[r²SCAN on HSE06 geometries] monoclinic HfO2 (P21/c), C on O's site next to Mg on Hf's site, charge -1, spin 1/2, on the O site with 3 Hf at a mean 2.08 Å, about C1 symmetry, nucleus: O with 4 Hf at 2.15 to 2.22 Å, 2.65 Å from the atom with the most spin (remark: this charge is never the stable one; the sign means little, as η is near 1): oxygen-17 quadrupole coupling constant (QCC) = 0.94 MHz